Relaxed structures from a DFT study of a Si vacancy near the interface of HfSiO4 on Si(001)

They can include metastable forms and reference structures, such as a clean host or a free molecule. Learned potentials proposed many of the starting structures, and made any amorphous part.

A periodic cell (H4Hf19O88Si122), relaxed in HSE06:
233
Lattice="10.8885 0 0 0 10.8885 0 -1.2979 0.0441 32.6726" pbc="T T T"
O 1.25 3.951 0.098
O 3.644 6.84 0.095
O 9.3 1.453 0.161
Si 4.865 5.786 0.441
Si 0.288 5.228 0.481
Si 5.66 10.259 0.454
Si 8.149 2.516 0.641
Si 7.473 8.676 0.641
Si 10.391 0.367 0.722
Si 2.585 7.937 0.728
Si 2.328 2.898 0.767
Si 9.373 4.194 1.75
Si 6.53 1.251 1.773
Si 6.501 6.886 1.796
Si 3.896 4.167 1.915
Si 3.884 9.541 1.862
Si 9.23 9.59 1.906
Si 1.096 1.428 2.068
Si 1.149 6.74 2.071
Si 7.945 5.513 3.1
Si 2.532 0.017 3.249
Si 5.254 2.708 3.156
Si 10.613 8.195 3.234
Si 7.904 0.049 3.294
Si 10.634 2.867 3.304
Si 5.178 8.167 3.282
Si 2.562 5.45 3.392
Si 6.628 4.104 4.506
Si 3.881 1.409 4.589
Si 9.284 1.444 4.612
Si 9.254 6.838 4.578
Si 1.145 9.541 4.579
Si 6.556 9.549 4.627
Si 1.142 4.124 4.694
Si 3.883 6.845 4.703
Si -0.205 0.055 5.919
Si 5.284 5.45 5.944
Si 5.226 0.051 5.975
Si 2.514 2.735 5.985
Si 7.948 2.792 5.966
Si 10.647 5.515 5.972
Si 2.492 8.217 5.996
Si 7.93 8.195 5.97
Si 1.151 1.376 7.335
Si 6.612 1.409 7.327
Si 3.896 4.115 7.302
Si 9.317 4.133 7.34
Si 6.598 6.823 7.344
Si 1.13 6.856 7.338
Si 3.858 9.591 7.34
Si 9.328 9.576 7.282
Si 2.507 0.044 8.719
Si 8.005 0.043 8.672
Si -0.197 2.759 8.685
Si 5.243 2.765 8.668
Si 2.528 5.486 8.653
Si 7.964 5.48 8.708
Si -0.215 8.237 8.672
Si 5.23 8.217 8.677
Si 3.901 1.416 10.039
Si 1.201 4.11 10.027
Si 6.589 4.111 10.046
Si 3.858 6.862 10.032
Si 9.326 6.876 10.029
Si 6.627 9.577 10.022
Si 9.36 1.391 10.075
Si 1.141 9.563 10.07
Si -0.169 5.507 11.328
Si 5.295 0.076 11.376
Si 7.919 2.707 11.392
Si 2.601 2.801 11.414
Si 5.225 5.506 11.369
Si 2.501 8.207 11.423
Si 7.963 8.214 11.406
Si -0.147 0.044 11.478
Si 9.317 4.14 12.595
Si 6.595 6.824 12.741
Si 3.961 9.569 12.698
Si 1.348 1.381 12.799
Si 6.521 1.454 12.85
Si 3.989 4.128 12.797
Si 1.134 6.828 12.783
Si 9.286 9.589 12.794
Si -0.192 2.764 13.857
Si 7.94 5.392 14.02
Si 2.582 5.501 14.102
Si -0.301 8.153 14.123
Si 5.245 8.213 14.105
Si 2.705 10.827 14.2
Si 7.86 10.892 14.175
Si 5.094 2.69 14.275
Si 9.346 1.469 15.248
Si 1.086 4.124 15.264
Si 1.192 9.47 15.337
Si 9.119 6.841 15.417
Si 6.634 4.05 15.461
Si 3.905 6.858 15.522
O 3.586 0.339 15.602
Si 6.498 9.536 15.647
Si 0.157 0.366 16.374
Si -0.475 5.299 16.557
Si 5.689 5.847 16.641
Si 1.457 2.312 16.663
Si 8.359 2.974 16.741
Si 4.685 10.694 16.691
Si 7.318 7.578 16.844
Si 2.699 8.43 16.832
O 9.421 4.161 17.191
O 3.804 9.536 17.562
O 0.329 6.106 17.706
H -0.209 0.028 17.764
O 4.991 0.888 17.893
H 5.318 5.493 18.036
O 8.188 2.075 18.07
O 1.702 2.531 18.215
O 2.034 8.13 18.299
O 7.599 7.557 18.465
Hf 0.524 7.132 19.322
Si 4.618 1.002 19.472
O 3.004 0.638 19.635
O 9.859 8.555 19.76
O -0.39 0.454 19.877
Hf 8.736 1.745 19.943
Hf 3.135 9.394 19.857
O 9.726 5.877 20.011
Hf 1.349 2.029 20.134
O 4.983 2.437 20.102
O 7.412 0.4 20.241
O -0.235 3.248 20.225
O 4.263 5.047 20.223
O 4.072 7.72 20.151
Hf 8.168 7.305 20.332
O 1.207 9.221 20.316
O 5.117 10.544 20.324
O 1.867 6.233 20.367
O 8.212 3.648 20.46
Si -0.293 9.825 20.512
Si 9.599 4.397 20.747
Si 3.439 6.347 20.764
O 2.648 3.173 21.004
Si 4.194 3.604 20.95
O 7.522 9.008 21.222
Si 6.523 10.372 21.365
O 6.982 6.244 21.638
O 1.298 0.943 21.96
O 9.238 1.632 22.108
O 3.096 9.768 22.051
O -0.677 9.882 22.072
O 9.847 4.745 22.313
O 3.556 6.521 22.344
O 9.21 7.377 22.338
O 4.864 3.84 22.436
O 5.645 9.25 22.527
O 6.811 0.57 22.591
Si 2.597 0.274 22.755
O 3.745 1.351 22.939
Si 7.92 1.643 23.112
Si 9.573 6.061 23.224
Hf 7.264 8.033 23.156
Hf -0.28 0.359 23.347
Hf 6.489 5.053 23.3
Hf 4.052 8.186 23.298
O 7.241 3.087 23.368
O 5.674 6.982 23.86
O 8.164 5.917 24.049
O 2.021 7.979 24.024
O 1.776 10.868 24.13
Hf 4.561 2.675 24.175
O -0.035 6.201 24.171
O 8.797 0.955 24.344
O 7.761 9.13 24.653
Si 1.277 6.802 24.875
O 5.654 1.3 25.006
O -0.319 10.001 24.969
O 5.577 4.399 25.138
O 2.366 5.64 25.191
O 3.927 9.177 25.154
O 3.004 3.116 25.309
Hf 1.697 9.404 25.746
Hf 8.778 10.29 25.813
Si 2.501 4.376 26.192
O 0.909 7.652 26.199
Si 5.865 1.094 26.571
Si 4.481 9.26 26.68
O 7.387 0.656 26.939
O 1.054 4.241 26.93
O 9.775 1.148 26.961
O 4.997 10.732 27.047
O 5.612 8.171 27.069
Hf 5.682 4.428 27.191
O 1.142 10.613 27.214
O 5.591 2.5 27.279
O 3.567 4.615 27.422
O 8.929 9.152 27.422
O 3.111 9.099 27.507
O 7.6 4.714 27.718
Si 0.158 0.759 27.826
O 1.09 1.995 28.395
O 5.156 6.135 28.63
Si 5.759 7.646 28.621
Hf 8.368 1.083 28.69
Hf 0.571 4.082 28.773
O 9.539 3.202 28.866
Si 8.438 8.878 28.926
Si 8.622 4.593 28.965
O 7.338 7.678 29.01
O 3.511 0.837 29.051
O -0.944 5.597 29.051
O -0.627 0.296 29.198
O 7.815 10.255 29.488
Si 2.28 1.681 29.563
O 5.234 3.806 29.556
O 1.594 5.699 29.641
O 4.858 8.552 29.582
Hf 3.659 5.031 29.705
Hf 3.325 9.786 29.696
O 7.148 2.076 29.787
O -1.117 8.494 29.836
O 2.38 3.293 29.869
O 1.595 8.775 29.924
O 7.706 4.555 30.308
Si 6.538 3.405 30.434
Hf 0.16 7.004 30.403
O 1.567 0.645 30.595
Hf 0.171 10.086 30.747
O 3.971 5.386 31.585
O 3.864 10.271 31.577
O -0.935 6.084 31.737
H 6.61 8.324 31.947
O 6.147 3.202 31.978
O 0.425 8.409 32.059
O -1.013 10.787 32.084
H 1.722 2.242 32.337

A periodic cell (H4Hf19O88Si122, charge -1, net moment 1 μB), relaxed in HSE06:
233
Lattice="10.8885 0 0 0 10.8885 0 -1.2979 0.0441 32.6726" pbc="T T T"
O 1.261 3.91 0.123
O 3.654 6.8 0.131
O 9.317 1.402 0.18
Si 4.876 5.742 0.437
Si 5.658 10.209 0.422
Si 0.3 5.193 0.486
Si 7.48 8.628 0.646
Si 10.412 0.313 0.727
Si 8.168 2.47 0.65
Si 2.585 7.904 0.721
Si 2.339 2.853 0.784
Si 6.539 1.197 1.773
Si 9.389 4.145 1.77
Si 6.513 6.835 1.807
Si 3.913 4.12 1.928
Si 3.894 9.497 1.865
Si 9.241 9.54 1.917
Si 1.108 1.378 2.085
Si 1.159 6.704 2.08
Si 7.956 5.462 3.122
Si 5.265 2.651 3.177
Si 10.648 2.814 3.327
Si 5.188 8.118 3.291
Si 10.62 8.145 3.259
Si 2.544 10.854 3.269
Si 7.913 10.887 3.306
Si 2.572 5.404 3.404
Si 6.64 4.049 4.534
Si 3.892 1.35 4.622
Si 9.296 1.387 4.635
Si 9.266 6.781 4.609
Si 1.158 9.488 4.61
Si 6.571 9.491 4.646
Si 1.159 4.071 4.716
Si 3.898 6.793 4.722
Si 2.524 2.682 6.022
Si 7.961 2.733 5.996
Si 5.295 5.395 5.976
Si -0.228 5.453 6.005
Si 7.94 8.137 6.005
Si 2.509 8.157 6.028
Si -0.197 10.888 5.958
Si 5.238 10.869 6.005
Si 3.91 4.059 7.346
Si 9.337 9.515 7.326
Si 1.16 1.32 7.382
Si 6.622 1.344 7.353
Si 9.332 4.069 7.381
Si 1.148 6.791 7.373
Si 6.613 6.76 7.388
Si 3.882 9.513 7.391
Si -0.19 2.7 8.748
Si 5.26 2.695 8.703
Si 2.54 5.425 8.709
Si -0.193 8.172 8.709
Si 7.999 10.87 8.715
Si 7.98 5.414 8.757
Si 5.246 8.131 8.753
Si 2.529 10.869 8.758
Si 9.351 1.321 10.128
Si 3.92 1.356 10.088
Si 6.604 4.028 10.094
Si 1.217 4.051 10.096
Si 3.868 6.771 10.128
Si 9.355 6.806 10.071
Si 1.173 9.491 10.106
Si 6.636 9.515 10.089
Si -0.144 5.456 11.404
Si 8.004 8.151 11.445
Si 2.604 2.708 11.483
Si 7.93 2.651 11.473
Si 5.235 5.37 11.458
Si 2.525 8.161 11.505
Si -0.127 10.864 11.492
Si 5.269 10.883 11.451
Si 9.362 4.064 12.671
Si 6.606 6.762 12.739
Si 1.34 1.286 12.848
Si 9.373 9.502 12.825
Si 3.923 9.551 12.837
Si 6.562 1.311 12.922
Si 3.939 4.024 12.94
Si 1.173 6.777 12.866
Si -0.126 2.703 13.948
Si 7.979 5.382 14.026
Si 5.28 8.149 14.112
Si 2.577 5.449 14.236
Si -0.183 8.159 14.231
Si 7.961 10.799 14.197
Si 2.743 0.018 14.389
Si 5.249 2.646 14.43
Si 9.395 1.397 15.289
Si 1.11 4.048 15.404
Si 9.165 6.816 15.431
Si 6.728 4.084 15.544
Si 3.957 6.857 15.569
Si 6.633 9.388 15.568
Si 1.284 9.485 15.567
Si 3.95 1.478 16.156
Si -0.058 0.174 16.629
Si -0.457 5.277 16.598
Si 8.412 2.939 16.748
Si 5.714 5.833 16.702
Si 7.364 7.529 16.848
Si 1.989 2.527 16.967
Si 2.866 8.416 17.006
O 9.45 4.126 17.224
O 0.897 1.32 17.373
O 4.767 1.199 17.628
H 10.01 10.354 17.639
O 0.278 6.143 17.732
O 3.806 9.495 17.801
O 8.151 2.055 18.053
H 5.359 5.466 18.097
O 2.198 3.142 18.441
O 2.238 7.79 18.392
O 7.617 7.585 18.455
Si 4.523 1.113 19.252
Hf 0.548 7.176 19.344
O 2.944 0.699 19.547
O 9.871 8.595 19.741
O -0.396 0.532 19.808
Hf 3.214 9.427 19.771
Hf 8.754 1.798 19.924
Hf 1.396 2.144 20.006
O 4.907 2.513 19.981
O 9.706 5.928 19.994
O 1.225 9.314 20.074
O 5.113 10.667 20.133
O 7.436 0.452 20.193
O -0.253 3.303 20.171
O 4.119 5.128 20.261
Hf 8.196 7.372 20.321
O 8.199 3.697 20.428
Si -0.257 9.903 20.41
O 1.69 6.252 20.599
Si 9.588 4.447 20.715
O 3.901 7.79 20.689
Si 4.144 3.635 20.907
Si 3.257 6.3 20.996
O 2.621 3.182 21.114
O 7.504 9.084 21.161
Si 6.487 10.459 21.269
O 6.976 6.311 21.593
O 1.265 1.06 21.916
O -0.595 9.928 21.985
O 3.039 9.89 22.023
O 9.213 1.685 22.086
O 9.812 4.8 22.285
O 9.178 7.449 22.336
O 4.911 3.855 22.357
O 5.605 9.349 22.419
O 6.767 0.655 22.513
O 3.436 6.313 22.583
Si 2.555 0.387 22.711
O 3.736 1.416 22.944
Si 7.88 1.701 23.077
Hf 7.2 8.141 23.087
Hf 3.952 8.203 23.096
Hf 6.461 5.14 23.23
Si 9.534 6.113 23.201
Hf -0.296 0.427 23.265
O 7.211 3.143 23.358
O 5.632 7.07 23.742
O 1.952 8.031 23.935
O 8.129 5.952 24.022
O 1.732 0.084 24.092
Hf 4.601 2.73 24.107
O -0.072 6.23 24.155
O 8.755 0.989 24.302
O 7.704 9.184 24.628
Si 1.247 6.851 24.824
O -0.342 10.046 24.9
O 5.697 1.363 24.96
O 5.583 4.483 25.114
O 3.885 9.166 25.058
O 2.328 5.706 25.215
O 3.047 3.188 25.266
Hf 1.677 9.463 25.644
Hf 8.768 10.33 25.75
O 0.886 7.726 26.137
Si 2.506 4.415 26.163
Si 5.859 1.12 26.522
Si 4.463 9.26 26.575
O 7.375 0.68 26.926
O 9.77 1.169 26.947
O 1.066 4.228 26.916
O 4.991 10.736 26.937
O 5.585 8.164 27.005
Hf 5.682 4.446 27.126
O 1.14 10.623 27.17
O 5.568 2.517 27.253
O 3.565 4.636 27.415
O 8.936 9.204 27.388
O 3.124 9.124 27.461
O 7.6 4.7 27.703
Si 0.154 0.755 27.795
O 1.087 1.984 28.383
O 5.176 6.126 28.603
Si 5.756 7.647 28.553
Hf 8.365 1.073 28.662
Hf 0.575 4.068 28.749
O 9.54 3.194 28.858
Si 8.616 4.579 28.949
O 7.339 7.687 28.933
Si 8.441 8.887 28.879
O 3.512 0.824 29.031
O -0.951 5.588 29.042
O -0.623 0.28 29.174
Si 2.28 1.668 29.542
O 4.865 8.541 29.538
O 7.819 10.249 29.48
O 5.223 3.786 29.593
O 1.587 5.685 29.635
Hf 3.324 9.759 29.623
Hf 3.673 5.017 29.676
O 7.155 2.064 29.78
O -1.123 8.477 29.806
O 2.383 3.281 29.851
O 1.589 8.761 29.888
O 7.706 4.543 30.299
Si 6.545 3.387 30.435
Hf 0.143 6.976 30.377
O 1.564 0.635 30.578
Hf 0.178 10.066 30.712
O 3.966 5.368 31.576
O 3.862 10.223 31.55
O -0.922 6.045 31.742
O 6.182 3.172 31.99
H 6.63 8.262 31.96
O 0.447 8.373 32.039
O -0.987 10.739 32.093
H 1.726 2.196 32.35

A periodic cell (H4Hf19O88Si122, charge -2), relaxed in HSE06:
233
Lattice="10.8885 0 0 0 10.8885 0 -1.2979 0.0441 32.6726" pbc="T T T"
O 1.266 3.909 0.122
O 3.654 6.798 0.125
O 9.321 1.399 0.179
Si 4.878 5.741 0.437
Si 5.661 10.208 0.423
Si 0.304 5.19 0.489
Si 7.483 8.628 0.649
Si 10.415 0.31 0.73
Si 8.172 2.468 0.654
Si 2.587 7.902 0.722
Si 2.344 2.853 0.788
Si 6.543 1.195 1.776
Si 9.393 4.143 1.773
Si 6.516 6.834 1.808
Si 3.918 4.12 1.931
Si 3.897 9.495 1.865
Si 9.244 9.538 1.921
Si 1.112 1.375 2.085
Si 1.163 6.702 2.082
Si 7.959 5.461 3.125
Si 5.269 2.65 3.18
Si 10.653 2.811 3.33
Si 5.191 8.116 3.294
Si 10.624 8.143 3.263
Si 2.547 10.852 3.271
Si 7.916 10.885 3.31
Si 2.576 5.403 3.408
Si 6.645 4.048 4.537
Si 3.894 1.348 4.623
Si 9.3 1.385 4.64
Si 9.27 6.78 4.613
Si 1.162 9.486 4.614
Si 6.574 9.489 4.65
Si 1.163 4.068 4.721
Si 3.902 6.792 4.727
Si 2.53 2.68 6.028
Si 7.965 2.731 6
Si 5.3 5.394 5.981
Si -0.223 5.451 6.01
Si 7.944 8.135 6.009
Si 2.513 8.156 6.034
Si -0.192 10.886 5.962
Si 5.24 10.868 6.008
Si 9.341 9.514 7.332
Si 1.166 1.317 7.387
Si 6.622 1.344 7.357
Si 3.917 4.058 7.351
Si 9.337 4.067 7.386
Si 1.153 6.79 7.378
Si 6.618 6.759 7.395
Si 3.887 9.512 7.396
Si 5.266 2.698 8.714
Si 2.548 5.424 8.713
Si -0.189 8.169 8.716
Si 7.999 10.87 8.716
Si -0.185 2.696 8.754
Si 7.985 5.412 8.763
Si 5.252 8.131 8.76
Si 2.535 10.867 8.765
Si 9.35 1.32 10.129
Si 3.927 1.355 10.097
Si 1.224 4.049 10.099
Si 6.611 4.032 10.108
Si 3.877 6.768 10.135
Si 9.358 6.805 10.079
Si 1.177 9.489 10.111
Si 6.642 9.515 10.098
Si -0.137 5.452 11.408
Si 7.937 2.649 11.483
Si 2.607 2.708 11.491
Si 5.247 5.379 11.479
Si 8.01 8.149 11.457
Si 2.534 8.159 11.508
Si -0.135 10.858 11.49
Si 5.278 10.887 11.461
Si 9.372 4.063 12.683
Si 1.332 1.277 12.838
Si 6.603 6.784 12.772
Si 3.938 9.537 12.838
Si 9.368 9.509 12.84
Si 6.592 1.298 12.937
Si 1.184 6.77 12.868
Si 3.954 4.017 12.951
Si -0.123 2.69 13.958
Si 7.993 5.395 14.035
Si 2.589 5.446 14.241
Si -0.181 8.149 14.226
Si 5.329 8.211 14.161
Si 7.921 10.736 14.24
Si 2.758 0.028 14.362
Si 5.257 2.62 14.437
Si 9.377 1.374 15.276
Si 1.141 4.02 15.41
Si 6.724 4.095 15.539
Si 9.156 6.841 15.458
Si 1.29 9.495 15.54
Si 3.966 6.878 15.557
Si 6.384 9.647 15.714
Si 4.038 1.363 16.157
Si -0.046 0.178 16.618
Si -0.449 5.27 16.585
Si 8.41 2.937 16.728
Si 5.742 5.884 16.681
Si 7.312 7.677 16.788
Si 2.069 2.467 16.948
Si 2.857 8.43 16.995
O 9.459 4.114 17.207
O 0.926 1.303 17.384
H 10.038 10.349 17.637
O 4.801 1.213 17.689
O 0.288 6.109 17.746
O 3.767 9.518 17.822
O 8.147 2.074 18.053
H 5.402 5.517 18.082
O 2.236 3.116 18.425
O 7.583 7.635 18.423
O 2.219 7.803 18.388
Si 4.526 1.123 19.288
Hf 0.535 7.181 19.326
O 2.944 0.705 19.585
O 9.854 8.605 19.73
O -0.415 0.546 19.81
Hf 3.19 9.441 19.766
Hf 8.738 1.817 19.912
Hf 1.385 2.151 19.967
O 4.901 2.519 20.033
O 9.673 5.941 19.975
O -0.271 3.313 20.145
O 1.206 9.33 20.083
O 7.423 0.472 20.204
O 5.104 10.668 20.165
O 4.091 5.143 20.265
Hf 8.168 7.392 20.264
O 8.182 3.71 20.444
Si -0.278 9.914 20.403
O 1.663 6.27 20.607
Si 9.577 4.46 20.697
O 3.876 7.806 20.709
Si 4.111 3.651 20.915
Si 3.23 6.314 21
O 2.587 3.197 21.105
O 7.49 9.091 21.149
Si 6.476 10.463 21.266
O 6.955 6.33 21.58
O 1.249 1.074 21.917
O -0.622 9.943 21.98
O 3.028 9.904 22.046
O 9.194 1.706 22.1
O 9.827 4.812 22.265
O 9.165 7.456 22.326
O 4.88 3.885 22.364
O 5.599 9.342 22.425
O 6.758 0.637 22.527
O 3.415 6.323 22.588
Si 2.543 0.409 22.712
O 3.727 1.437 22.946
Si 7.857 1.698 23.083
Hf 7.197 8.14 23.064
Hf 3.94 8.214 23.084
Hf 6.434 5.168 23.205
Si 9.528 6.119 23.181
Hf -0.31 0.444 23.251
O 7.137 3.117 23.374
O 5.626 7.069 23.738
O 1.937 8.04 23.934
O 8.122 5.931 23.998
O 1.721 0.108 24.097
Hf 4.641 2.727 24.098
O -0.087 6.239 24.152
O 8.738 0.992 24.309
O 7.709 9.167 24.624
Si 1.234 6.857 24.821
O -0.348 10.052 24.892
O 5.685 1.325 24.971
O 5.588 4.495 25.123
O 3.87 9.172 25.07
O 2.315 5.712 25.217
O 3.078 3.2 25.258
Hf 1.662 9.472 25.625
Hf 8.76 10.324 25.738
O 0.875 7.734 26.134
Si 2.517 4.416 26.154
Si 5.853 1.106 26.532
Si 4.452 9.254 26.585
O 7.372 0.67 26.931
O 9.769 1.169 26.948
O 1.078 4.214 26.911
O 5.576 8.155 27.005
O 4.99 10.723 26.966
Hf 5.685 4.442 27.119
O 1.147 10.627 27.163
O 5.571 2.511 27.252
O 3.569 4.643 27.414
O 8.939 9.207 27.386
O 3.122 9.113 27.483
O 7.605 4.695 27.7
Si 0.155 0.752 27.792
O 1.085 1.98 28.388
O 5.184 6.119 28.61
Si 5.759 7.641 28.553
Hf 8.369 1.065 28.66
Hf 0.58 4.066 28.742
O 9.545 3.19 28.856
Si 8.619 4.574 28.946
O 7.344 7.684 28.926
Si 8.447 8.883 28.875
O 3.508 0.82 29.04
O -0.947 5.584 29.039
O -0.619 0.27 29.17
Si 2.276 1.665 29.549
O 4.874 8.534 29.546
O 7.823 10.242 29.482
O 5.222 3.776 29.6
O 1.59 5.683 29.632
Hf 3.33 9.751 29.621
Hf 3.679 5.013 29.674
O 7.16 2.059 29.779
O -1.119 8.47 29.802
O 2.383 3.279 29.85
O 1.593 8.759 29.893
O 7.708 4.538 30.296
Si 6.549 3.381 30.436
Hf 0.147 6.971 30.38
O 1.558 0.638 30.587
Hf 0.179 10.063 30.715
O 3.865 10.221 31.55
O 3.968 5.367 31.575
O -0.92 6.039 31.741
O 6.189 3.168 31.99
H 6.633 8.263 31.962
O 0.445 8.369 32.04
O -0.99 10.735 32.09
H 1.733 2.199 32.353

A periodic cell (H4Hf19O88Si122, charge -1, net moment 1 μB), relaxed in HSE06:
233
Lattice="10.8885 0 0 0 10.8885 0 -1.2979 0.0441 32.6726" pbc="T T T"
O 1.256 3.949 0.096
O 3.649 6.839 0.091
O 9.309 1.453 0.16
Si 4.87 5.784 0.437
Si 5.665 10.257 0.447
Si 0.293 5.226 0.481
Si 8.158 2.514 0.644
Si 7.479 8.676 0.64
Si 10.398 0.365 0.724
Si 2.59 7.934 0.726
Si 2.335 2.898 0.767
Si 6.537 1.248 1.769
Si 9.38 4.192 1.752
Si 6.507 6.884 1.793
Si 3.903 4.167 1.913
Si 3.89 9.54 1.858
Si 9.236 9.589 1.906
Si 1.103 1.428 2.068
Si 1.154 6.739 2.07
Si 7.951 5.513 3.1
Si 2.54 0.016 3.248
Si 5.262 2.707 3.154
Si 10.62 8.194 3.234
Si 7.909 0.048 3.295
Si 10.642 2.866 3.306
Si 5.184 8.166 3.281
Si 2.568 5.449 3.392
Si 6.635 4.103 4.507
Si 3.891 1.409 4.587
Si 9.29 1.443 4.613
Si 9.261 6.837 4.579
Si 1.152 9.54 4.579
Si 6.562 9.548 4.627
Si 1.149 4.123 4.696
Si 3.889 6.845 4.703
Si -0.197 0.055 5.92
Si 5.291 5.449 5.944
Si 5.233 0.052 5.976
Si 2.523 2.733 5.983
Si 7.954 2.792 5.968
Si -0.235 5.515 5.974
Si 2.499 8.217 5.997
Si 7.937 8.194 5.971
Si 1.161 1.376 7.334
Si 6.62 1.409 7.33
Si 3.902 4.113 7.302
Si 9.323 4.134 7.344
Si 6.605 6.822 7.345
Si 1.135 6.856 7.34
Si 3.865 9.592 7.342
Si 9.335 9.575 7.282
Si 2.514 0.044 8.723
Si 8.016 0.044 8.674
Si -0.184 2.761 8.684
Si 5.249 2.764 8.67
Si 2.534 5.484 8.652
Si 7.969 5.48 8.714
Si -0.209 8.239 8.676
Si 5.237 8.218 8.677
Si 3.906 1.417 10.043
Si 1.208 4.113 10.033
Si 3.864 6.859 10.028
Si 9.332 6.878 10.034
Si 6.635 9.578 10.023
Si 9.378 1.391 10.073
Si 6.593 4.109 10.052
Si 1.148 9.563 10.076
Si -0.161 5.513 11.335
Si 5.305 0.077 11.376
Si 7.935 2.704 11.386
Si 2.609 2.806 11.42
Si 5.221 5.502 11.372
Si 2.505 8.196 11.422
Si 7.972 8.219 11.412
Si -0.132 0.052 11.488
Si 9.329 4.136 12.594
Si 6.597 6.822 12.738
Si 3.965 9.561 12.685
Si 1.359 1.395 12.816
Si 6.536 1.459 12.841
Si 3.988 4.133 12.813
Si 1.142 6.827 12.8
Si 9.295 9.598 12.8
Si -0.184 2.779 13.875
Si 7.942 5.388 14.011
Si 2.549 5.469 14.133
Si -0.289 8.17 14.134
Si 5.248 8.211 14.104
Si 7.874 0.02 14.179
Si 2.717 10.81 14.194
Si 5.086 2.659 14.263
Si 9.373 1.464 15.256
Si 1.066 4.098 15.331
Si 6.63 4.032 15.435
Si 9.114 6.852 15.402
Si 1.18 9.506 15.366
Si 3.901 6.849 15.511
O 3.667 0.238 15.556
Si 6.523 9.524 15.644
Si 0.209 0.45 16.401
Si -0.496 5.308 16.541
Si 5.694 5.835 16.618
Si 1.693 2.287 16.66
Si 8.364 2.98 16.725
Si 4.717 10.661 16.697
Si 7.322 7.567 16.824
Si 2.702 8.429 16.82
O 9.372 4.204 17.193
O 3.815 9.521 17.58
H -0.23 0.03 17.749
O 0.287 6.135 17.703
O 4.996 0.874 17.893
H 5.325 5.484 18.016
O 8.177 2.098 18.07
O 1.688 2.583 18.269
O 2.043 8.121 18.299
O 7.595 7.553 18.455
Hf 0.513 7.144 19.31
Si 4.606 1.002 19.465
O 2.998 0.63 19.639
O 9.845 8.565 19.762
Hf 3.122 9.393 19.824
O -0.407 0.47 19.887
Hf 8.728 1.77 19.931
O 9.71 5.887 20.026
Hf 1.338 2.057 20.106
O 4.963 2.441 20.094
O 7.412 0.416 20.247
O -0.272 3.253 20.243
O 4.245 5.055 20.224
O 4.059 7.728 20.186
Hf 8.163 7.317 20.314
O 1.196 9.235 20.299
O 5.115 10.549 20.324
O 1.847 6.239 20.37
O 8.183 3.662 20.483
Si -0.303 9.84 20.504
Si 9.576 4.407 20.758
Si 3.416 6.347 20.771
Si 4.174 3.608 20.943
O 2.634 3.179 21.035
O 7.51 9.015 21.217
Si 6.516 10.383 21.354
O 6.975 6.256 21.64
O 1.285 0.947 21.971
O 9.227 1.64 22.124
O 3.082 9.767 22.054
O -0.682 9.884 22.069
O 9.829 4.753 22.326
O 4.863 3.844 22.426
O 3.53 6.509 22.356
O 9.195 7.389 22.354
O 5.635 9.253 22.528
O 6.8 0.566 22.595
Si 2.585 0.276 22.751
O 3.743 1.342 22.946
Si 7.905 1.643 23.117
Hf 7.247 8.039 23.146
Si 9.556 6.07 23.232
Hf -0.287 0.369 23.331
Hf 6.476 5.066 23.282
Hf 4.031 8.191 23.276
O 7.203 3.075 23.384
O 5.659 6.982 23.849
O 2.001 7.981 24.023
O 8.148 5.913 24.056
O 1.773 10.868 24.135
Hf 4.582 2.667 24.153
O -0.051 6.201 24.184
O 8.78 0.952 24.351
O 7.75 9.12 24.66
Si 1.265 6.803 24.878
O 5.656 1.289 25.009
O -0.323 10.004 24.968
O 5.577 4.407 25.142
O 2.358 5.644 25.195
O 3.916 9.167 25.152
O 3.026 3.122 25.296
Hf 1.685 9.408 25.733
Hf 8.773 10.286 25.801
Si 2.51 4.372 26.182
O 0.903 7.654 26.204
Si 5.863 1.088 26.573
Si 4.475 9.253 26.674
O 7.384 0.648 26.946
O 1.064 4.225 26.926
O 9.774 1.149 26.965
O 4.995 10.724 27.047
O 5.608 8.165 27.066
Hf 5.685 4.423 27.174
O 1.143 10.608 27.218
O 5.594 2.495 27.283
O 3.571 4.612 27.419
O 8.931 9.158 27.424
O 3.113 9.095 27.514
O 7.604 4.709 27.712
Si 0.156 0.754 27.826
O 1.088 1.989 28.398
O 5.163 6.128 28.628
Si 5.761 7.64 28.616
Hf 8.368 1.075 28.688
Hf 0.575 4.078 28.766
O 9.542 3.2 28.865
Si 8.439 8.876 28.924
Si 8.624 4.59 28.959
O -0.941 5.595 29.045
O 7.34 7.674 29.004
O 3.51 0.833 29.051
O -0.627 0.29 29.2
O 7.815 10.25 29.494
Si 2.279 1.676 29.563
O 5.233 3.797 29.566
O 1.596 5.694 29.636
O 4.861 8.543 29.583
Hf 3.665 5.025 29.698
Hf 3.327 9.778 29.686
O 7.155 2.073 29.79
O -1.116 8.489 29.836
O 2.381 3.289 29.867
O 1.596 8.769 29.922
O 7.708 4.555 30.302
Si 6.543 3.403 30.435
Hf 0.163 6.999 30.399
O 1.567 0.641 30.596
Hf 0.173 10.08 30.747
O 3.973 5.386 31.579
O 3.87 10.266 31.569
O -0.93 6.079 31.733
H 6.618 8.323 31.946
O 6.157 3.203 31.98
O 0.427 8.404 32.057
O -1.008 10.782 32.085
H 1.727 2.244 32.335
